At the r2SCAN+rVV10 level, the band of the Si-O stretch of OH bonded to Si (mixed with the bend of OH bonded to Si; motion of the slab's own bonds; the lower in wavenumber of 2 such; 2 modes per cell) at the reacting site before the step O-SiMe3* + SiH2(NEt2)2 → O-SiH2(NEt2)* + SiMe3(NEt2) (earlier: SiMe3(NMe2) binds at O-H and loses NMe2 as HNMe2) on Q³ α-cristobalite SiO$_{2}$(101) surface (4.9 SiOH nm⁻²) (slab model with a cell area of 1.6 nm²) (remark: such values missed their lab check in r2SCAN+rVV10) shows an intensity-weighted mean harmonic frequency of 902 1/cm and a harmonic vibrational frequency upon H-to-D isotopic substitution of 852 1/cm.